Simulation summary

Th$_{2}$Al$_{3}$Si (P6/mmm) by DFT-r2SCAN -> ρ 7.04 g cm⁻³, decomposition energy ΔE$_{d}$ (compound minus competing phases) -3 meV atom⁻¹, cohesive energy per atom 5.11 eV atom⁻¹, DOS at the Fermi level 0.59 per eV per atom
Zr$_{9}$C$_{2}$N$_{4}$ (P-3c1) by DFT-r2SCAN -> ρ 6.75 g cm⁻³, decomposition energy ΔE$_{d}$ (compound minus competing phases) 103 meV atom⁻¹, cohesive energy per atom 7.00 eV atom⁻¹, DOS at the Fermi level 0.72 per eV per atom
MnCrTeO$_{6}$ (P2$_{1}$2$_{1}$2) by r²SCAN+U+rVV10 -> ρ 4.79 g cm⁻³, decomposition energy ΔE$_{d}$ (compound minus competing phases) 190 meV atom⁻¹
alpha-MoB2 (P6/mmm) by DFT-r2SCAN -> ρ 7.45 g cm⁻³, decomposition energy ΔE$_{d}$ (compound minus competing phases) 178 meV atom⁻¹, cohesive energy per atom 6.28 eV atom⁻¹, DOS at the Fermi level 0.49 per eV per atom [lab value: density 7.8 g/cm³ (hexagonal), cohesive energy 6.55 eV per atom (hexagonal, atomization energy from thermochemical data at 298 K)]
Y3Sn4 (Cmcm) by DFT-r2SCAN -> ρ 6.41 g cm⁻³, decomposition energy ΔE$_{d}$ (compound minus competing phases) 13 meV atom⁻¹, cohesive energy per atom 4.38 eV atom⁻¹, DOS at the Fermi level 0.32 per eV per atom
Ca$_{2}$Pt$_{2}$Ge (C2/c) by DFT (LDA) -> ρ 9.04 g cm⁻³, decomposition energy ΔE$_{d}$ (compound minus competing phases) -26 meV atom⁻¹, DOS at the Fermi level 0.50 per eV per atom
CaAg$_{2}$Bi$_{2}$ (Cmcm) by DFT-r2SCAN -> ρ 8.77 g cm⁻³, decomposition energy ΔE$_{d}$ (compound minus competing phases) 60 meV atom⁻¹, cohesive energy per atom 2.81 eV atom⁻¹, DOS at the Fermi level 0.46 per eV per atom
Li$_{4}$Co$_{3}$Mn(PO$_{4}$)$_{4}$ (Pm) by r²SCAN+U -> ρ 3.68 g cm⁻³, decomposition energy ΔE$_{d}$ (compound minus competing phases) 2 meV atom⁻¹
Zn$_{2}$(BO$_{3}$)(OH) (P2$_{1}$) by r²SCAN+rVV10 -> ρ 3.86 g cm⁻³, decomposition energy ΔE$_{d}$ (compound minus competing phases) 26 meV atom⁻¹, cohesive energy per atom 4.78 eV atom⁻¹
FeSc$_{17}$Ir$_{6}$O$_{36}$ (P1) by DFT-r2SCAN -> ρ 6.05 g cm⁻³, decomposition energy ΔE$_{d}$ (compound minus competing phases) 78 meV atom⁻¹, cohesive energy per atom 6.57 eV atom⁻¹
1T-SiTe2 (P-3m1) by optB86b-vdW -> ρ 5.66 g cm⁻³, decomposition energy ΔE$_{d}$ (compound minus competing phases) 73 meV atom⁻¹, DOS at the Fermi level 0.58 per eV per atom [lab value: SiTe2 (CdI2 type, P-3m1): density 4.39 g/cm³ (pycnometry)]
scandium monosulfide (P6$_{3}$/mmc) by DFT-r2SCAN -> ρ 3.60 g cm⁻³, decomposition energy ΔE$_{d}$ (compound minus competing phases) -54 meV atom⁻¹, cohesive energy per atom 5.61 eV atom⁻¹, DOS at the Fermi level 0.39 per eV per atom [lab value: ScS (Fm-3m): density 3.59 g/cm³ (pycnometry)]